DFT results

Formula, Symmetry, System, Method, Result, experiment
WC-type vanadium carbide, -, -, PET-OMat-S (machine-learned potential), elastic constant C44 124.6 GPa; Poisson's ratio (Hill average) 0.274; longitudinal speed of sound in a polycrystal 9.613 km/s; transverse speed of sound in a polycrystal 5.363 km/s; elastic Debye temperature 848.6 K, "VC (cubic, Fm-3m): Poisson's ratio 0.22"
HgMoIr2, P4/mmm, -, PET-MAD-S 1.6 (machine-learned potential), elastic constant C44 79.40 GPa; Poisson's ratio (Hill average) 0.316; longitudinal speed of sound in a polycrystal 4.379 km/s; transverse speed of sound in a polycrystal 2.269 km/s; elastic Debye temperature 301.2 K, -
K2BaTa2O7, I4/mmm, -, SevenNet-0 (machine-learned potential), elastic constant C44 28.31 GPa; Poisson's ratio (Hill average) 0.270; longitudinal speed of sound in a polycrystal 5.092 km/s; transverse speed of sound in a polycrystal 2.858 km/s; elastic Debye temperature 382.1 K, -
Li2ReCl6, P-31m, on the lattice of Li2ReBr6, r2SCAN+rVV10, elastic constant C44 1.57 GPa; largest spin moment on one atom 2.100 μB; Poisson's ratio (Hill average) 0.091, -
SnSb3, R-3m, -, SevenNet-0 (machine-learned potential), elastic constant C44 21.52 GPa; Poisson's ratio (Hill average) 0.263; longitudinal speed of sound in a polycrystal 2.974 km/s; transverse speed of sound in a polycrystal 1.687 km/s; elastic Debye temperature 175.9 K, -
PbSi8C, R3m, -, r2SCAN meta-GGA, elastic constant C44 44.84 GPa; Poisson's ratio (Hill average) 0.285; longitudinal speed of sound in a polycrystal 6.207 km/s; transverse speed of sound in a polycrystal 3.401 km/s; elastic Debye temperature 417.8 K, -
LaNi4Al3, R-3m, -, PET-OMat-S (machine-learned potential), elastic constant C44 34.53 GPa; Poisson's ratio (Hill average) 0.327; longitudinal speed of sound in a polycrystal 5.125 km/s; transverse speed of sound in a polycrystal 2.600 km/s; elastic Debye temperature 350.0 K, -
NbW4Mo5, P4/mmm, -, GGA-PBEsol, elastic constant C44 123.4 GPa; Poisson's ratio (Hill average) 0.292; longitudinal speed of sound in a polycrystal 5.848 km/s; transverse speed of sound in a polycrystal 3.169 km/s; elastic Debye temperature 420.9 K, -
InMoIr2, P4/mmm, -, PET-MAD-S 1.6 (machine-learned potential), elastic constant C44 90.97 GPa; Poisson's ratio (Hill average) 0.289; longitudinal speed of sound in a polycrystal 4.695 km/s; transverse speed of sound in a polycrystal 2.558 km/s; elastic Debye temperature 338.1 K, -
In2AlAs2Sb, P-3m1, -, PET-OMat-S (machine-learned potential), elastic constant C44 28.79 GPa; Poisson's ratio (Hill average) 0.338; longitudinal speed of sound in a polycrystal 3.696 km/s; transverse speed of sound in a polycrystal 1.827 km/s; elastic Debye temperature 212.7 K, -
Zr2CrAu, P4/mmm, -, MACE-MPA-0 (machine-learned potential), elastic constant C44 31.23 GPa; Poisson's ratio (Hill average) 0.368; longitudinal speed of sound in a polycrystal 3.876 km/s; transverse speed of sound in a polycrystal 1.772 km/s; elastic Debye temperature 224.3 K, -
MgPb5Se2Te4, P3m1, -, r2SCAN meta-GGA, elastic constant C44 10.45 GPa, -
Cs3Ag3As2, R-3m, -, MACE-MPA-0 (machine-learned potential), elastic constant C44 9.57 GPa; Poisson's ratio (Hill average) 0.302; longitudinal speed of sound in a polycrystal 2.463 km/s; transverse speed of sound in a polycrystal 1.312 km/s; elastic Debye temperature 133.6 K, -
Ti2GaN, R-3m, -, MACE-MPA-0 (machine-learned potential), elastic constant C44 68.20 GPa; Poisson's ratio (Hill average) 0.267; longitudinal speed of sound in a polycrystal 6.675 km/s; transverse speed of sound in a polycrystal 3.767 km/s; elastic Debye temperature 528.8 K, -
CrPt4Ni3, I4/mmm, -, GGA-PBEsol, elastic constant C44 137.3 GPa; Poisson's ratio (Hill average) 0.304; longitudinal speed of sound in a polycrystal 4.993 km/s; transverse speed of sound in a polycrystal 2.649 km/s; elastic Debye temperature 375.0 K, -
In4Al2Sb3As3, P-4m2, on the lattice of In4Ga2Sb3As3, GGA-PBEsol, elastic constant C44 32.58 GPa; Poisson's ratio (Hill average) 0.294; longitudinal speed of sound in a polycrystal 4.084 km/s; transverse speed of sound in a polycrystal 2.205 km/s; elastic Debye temperature 237.4 K, -
Y2Ti2Rh3, R-3m, -, MACE-MPA-0 (machine-learned potential), elastic constant C44 40.34 GPa; Poisson's ratio (Hill average) 0.269; longitudinal speed of sound in a polycrystal 3.805 km/s; transverse speed of sound in a polycrystal 2.140 km/s; elastic Debye temperature 258.8 K, -
CrFe2Ni9, P4/mmm, -, MEAM (force field), elastic constant C44 108.7 GPa; Poisson's ratio (Hill average) 0.300; longitudinal speed of sound in a polycrystal 5.905 km/s; transverse speed of sound in a polycrystal 3.155 km/s; elastic Debye temperature 469.1 K, -
MnPd9Au2, P4/mmm, -, PET-OMat-S (machine-learned potential), elastic constant C44 68.19 GPa; Poisson's ratio (Hill average) 0.369; longitudinal speed of sound in a polycrystal 4.083 km/s; transverse speed of sound in a polycrystal 1.859 km/s; elastic Debye temperature 249.5 K, -
FeCu7, I4/mmm, -, EAM (force field), elastic constant C44 74.52 GPa; Poisson's ratio (Hill average) 0.354; longitudinal speed of sound in a polycrystal 4.694 km/s; transverse speed of sound in a polycrystal 2.229 km/s; elastic Debye temperature 327.4 K, -
RbSbTe2, R3m, -, PET-OMat-S (machine-learned potential), elastic constant C44 13.68 GPa; Poisson's ratio (Hill average) 0.288; longitudinal speed of sound in a polycrystal 2.856 km/s; transverse speed of sound in a polycrystal 1.559 km/s; elastic Debye temperature 153.2 K, -
In3IrO6, R-3, -, MACE-MPA-0 (machine-learned potential), elastic constant C44 46.37 GPa; Poisson's ratio (Hill average) 0.349; longitudinal speed of sound in a polycrystal 4.944 km/s; transverse speed of sound in a polycrystal 2.379 km/s; elastic Debye temperature 338.4 K, -
LuVN2, P63/mmc, on the lattice of LuNbN2, GGA-PBEsol, elastic constant C44 112.1 GPa; Poisson's ratio (Hill average) 0.192; longitudinal speed of sound in a polycrystal 6.003 km/s; transverse speed of sound in a polycrystal 3.707 km/s; elastic Debye temperature 540.4 K, -
ordered Ba0.5Ca0.5Y2O4, F-43m, -, GGA-PBEsol, elastic constant C44 50.57 GPa; Poisson's ratio (Hill average) 0.348; longitudinal speed of sound in a polycrystal 5.932 km/s; transverse speed of sound in a polycrystal 2.866 km/s; elastic Debye temperature 377.4 K, -
CdInAsS, R3m, -, SOGGA, elastic constant C44 18.66 GPa; Poisson's ratio (Hill average) 0.335; longitudinal speed of sound in a polycrystal 4.093 km/s; transverse speed of sound in a polycrystal 2.040 km/s; elastic Debye temperature 229.1 K, -
ordered In0.375Al0.625P0.75As0.25, R3m, -, PET-OMAD-S (machine-learned potential), elastic constant C44 30.42 GPa; Poisson's ratio (Hill average) 0.291; Vickers hardness (empirical estimate) 5.224 GPa; longitudinal speed of sound in a polycrystal 5.629 km/s; transverse speed of sound in a polycrystal 3.057 km/s; elastic Debye temperature 357.8 K, -
BeHg3S2Te2, R3m, -, MACE-MPA-0 (machine-learned potential), elastic constant C44 11.20 GPa; Poisson's ratio (Hill average) 0.359; longitudinal speed of sound in a polycrystal 3.080 km/s; transverse speed of sound in a polycrystal 1.445 km/s; elastic Debye temperature 159.1 K, -
Mg3Hg3Se5Te, P3m1, on the lattice of Cd3Hg3Se5Te, MACE-MPA-0 (machine-learned potential), elastic constant C44 12.91 GPa; Poisson's ratio (Hill average) 0.293; longitudinal speed of sound in a polycrystal 3.143 km/s; transverse speed of sound in a polycrystal 1.701 km/s; elastic Debye temperature 178.6 K, -
In2AsBi, I-42d, -, SevenNet-0 (machine-learned potential), elastic constant C44 11.65 GPa; Poisson's ratio (Hill average) 0.369; longitudinal speed of sound in a polycrystal 2.818 km/s; transverse speed of sound in a polycrystal 1.284 km/s; elastic Debye temperature 132.2 K, -
Pd9Pb2Ge, P-3m1, -, PET-OMat-S (machine-learned potential), elastic constant C44 34.26 GPa; Poisson's ratio (Hill average) 0.359; longitudinal speed of sound in a polycrystal 3.971 km/s; transverse speed of sound in a polycrystal 1.863 km/s; elastic Debye temperature 244.4 K, -
Ru2Co2Ag, I4mm, -, PET-OMat-S (machine-learned potential), elastic constant C44 97.99 GPa; Poisson's ratio (Hill average) 0.288; longitudinal speed of sound in a polycrystal 5.149 km/s; transverse speed of sound in a polycrystal 2.809 km/s; elastic Debye temperature 393.5 K, -
MnFe2Pt2Pd5, P4/mmm, -, MACE-MPA-0 (machine-learned potential), elastic constant C44 91.61 GPa; Poisson's ratio (Hill average) 0.334; longitudinal speed of sound in a polycrystal 4.724 km/s; transverse speed of sound in a polycrystal 2.357 km/s; elastic Debye temperature 320.7 K, -